Simulation summary

formula; system; functional; remark; result
interstitial O at the interface between SiO2 and Si0.5Ge0.5(001) strained to the Si lattice; 0.9 Å into the Si0.5Ge0.5 from interface 2, bonded to 1 Ge + 1 Si at charge 0, bonded to 2 Si at charge -2; TASK; "one site in one model; one charge is only metastable; its rebonding leaves an atom further out short of a bond; its depth differs with its charge; the same calculation in HSE06 missed its lab check"; "energy of the 0/-1 transition level relative to the valence-band edge of Si0.5Ge0.5 1.51 eV; energy of the 0/-2 transition level relative to the valence-band edge of Si0.5Ge0.5 1.13 eV; energy of the -1/-2 transition level relative to the valence-band edge of Si0.5Ge0.5 0.74 eV"
V_Ge near the interface of a pseudomorphic Si0.5Ge0.5 epilayer on Si(001); 2.1 Å into the Si0.5Ge0.5 from interface 1, at a site bonded to 4 Si; HSE06; "one site in one model; a metastable level; a nearby site is lower; a lower state of another sort isn't counted; not converged with the cell's size; this method missed its lab check"; energy of the 0/-2 transition level relative to the valence-band edge of Si0.5Ge0.5 0.36 eV
Ge vacancy near the interface of HfO2/SiO2 on Si0.5Ge0.5(001) strained in-plane to Si; 1.7 Å into the Si0.5Ge0.5 from interface 1, the upper (001) face of Si0.5Ge0.5 against SiO2, at a site bonded to 4 Si; HISS; "one site in one model; one charge is only metastable; a nearby site is lower; a lower state of another sort isn't counted; includes a wider rearrangement of the stack; not converged with the cell's size; the same calculation in HSE06 missed its lab check"; energy of the -1/-2 transition level relative to the valence-band edge of Si0.5Ge0.5 1.00 eV